Computed values

ordered InP0.5Sb0.5 (C2/m) / GGA-PBEsol / ⟨d_NN⟩ (In site, 3-fold coordination) 2.730 angstrom
LaYSc2Au4In4 (C2/m) / r²SCAN / ⟨d_NN⟩ (In site, 3-fold coordination) 2.710 angstrom
In4SSe (C2/m) / rVV10 / ⟨d_NN⟩ (In site, 3-fold coordination) 2.957 angstrom
KInS (P21/m) / HSE / ⟨d_NN⟩ (In site, 3-fold coordination) 2.810 angstrom